{"formula": "La2Si2O7(001) [P2_1/c]/PrAlO3(10-11) [R-3c] heterojunction", "xc": "r2SCAN+rVV10 with HSE06 band edges", "remark": "4f levels left out", "valence offset (film less substrate) [eV]": -0.53, "conduction offset (film less substrate) [eV]": 0.98}
{"formula": "CuGaS2(101) [I-42d]/CuAlS2(101) [I-42d] heterojunction, coincidence cell 2", "xc": "r2SCAN+rVV10", "remark": "not checked against measurements", "valence offset (film less substrate) [eV]": 0.19, "conduction offset (film less substrate) [eV]": -0.77}
{"formula": "SrBi2O4(100) [C2/m]/TiO2(110) [P4_2/mnm] heterojunction", "xc": "r2SCAN+rVV10 with HSE06 band edges", "valence offset (film less substrate) [eV]": 0.52, "conduction offset (film less substrate) [eV]": 0.67}
{"formula": "Mg3Sb2(0001) [P-3m1]/HfSe2(0001) [P-3m1] heterojunction", "xc": "r2SCAN+rVV10 with HSE06 band edges", "valence offset (film less substrate) [eV]": 1.01, "conduction offset (film less substrate) [eV]": 0.53}
{"formula": "F-43m AlP(110) on R-3c LaAlO3(10-14)", "xc": "r2SCAN+rVV10 with HSE06 band edges", "valence offset (film less substrate) [eV]": 3.29, "conduction offset (film less substrate) [eV]": 0.31}
{"formula": "ZnSnP2(110) [I-42d]/ZnGeAs2(110) [I-42d] heterojunction", "xc": "HSE06 hybrid DFT", "remark": "not checked against measurements", "valence offset (film less substrate) [eV]": -0.40, "conduction offset (film less substrate) [eV]": 0.28}
{"formula": "GaP(110) [F-43m]/WS2(0001) [P6_3/mmc] heterojunction", "xc": "r2SCAN+rVV10 with HSE06 band edges", "valence offset (film less substrate) [eV]": -0.33, "conduction offset (film less substrate) [eV]": 0.38}
{"formula": "Pnnm InS(100) on Cc Cu2SiSe3(010)", "xc": "r2SCAN+rVV10 with HSE06 band edges", "valence offset (film less substrate) [eV]": -1.36, "conduction offset (film less substrate) [eV]": -0.89}
{"formula": "ZrO2(110) [Pca2_1]/AlSb(110) [F-43m] heterojunction", "xc": "r2SCAN+rVV10 with HSE06 band edges", "valence offset (film less substrate) [eV]": -3.95, "conduction offset (film less substrate) [eV]": 0.00}
{"formula": "Lu2WO6(001) [P2/c]/AlSb(110) [F-43m] heterojunction", "xc": "r2SCAN+rVV10 with HSE06 band edges", "valence offset (film less substrate) [eV]": -4.12, "conduction offset (film less substrate) [eV]": -0.93}
{"formula": "La2O2Te(101) [I4/mmm]/BaTe2(112) [I4/mcm] heterojunction", "xc": "r2SCAN+rVV10 with HSE06 band edges", "valence offset (film less substrate) [eV]": -0.65, "conduction offset (film less substrate) [eV]": 0.89}
{"formula": "R-3m RbTbS2(10-11) on Pmn21 Cu2MgSiS4(110)", "xc": "r2SCAN+rVV10 with HSE06 band edges", "remark": "4f levels left out", "valence offset (film less substrate) [eV]": -0.49, "conduction offset (film less substrate) [eV]": -0.47}
{"formula": "ZnSnP2(110) [I-42d]/AlInP2(112) [P-4m2] [zincblende (110)] heterojunction, coincidence cell 2", "xc": "r2SCAN+rVV10", "remark": "not checked against measurements", "valence offset (film less substrate) [eV]": 0.32, "conduction offset (film less substrate) [eV]": -0.20}
{"formula": "CuInTe2(110) [I-42d]/AgAlTe2(110) [I-42d] heterojunction, coincidence cell 3", "xc": "r2SCAN+rVV10 with dielectric-dependent hybrid r2SCAN band edges", "remark": "this method missed its lab check", "valence offset (film less substrate) [eV]": 0.65, "conduction offset (film less substrate) [eV]": -0.86}
{"formula": "R-3m Sr2NBr(10-14) on F-43m SiC(110)", "xc": "r2SCAN+rVV10 with HSE06 band edges", "valence offset (film less substrate) [eV]": -0.28, "conduction offset (film less substrate) [eV]": 0.37}
{"formula": "CdSe(11-20) [P6_3mc]/BaSiF6(10-10) [R-3m] heterojunction", "xc": "r2SCAN+rVV10 with HSE06 band edges", "valence offset (film less substrate) [eV]": 4.83, "conduction offset (film less substrate) [eV]": -4.03}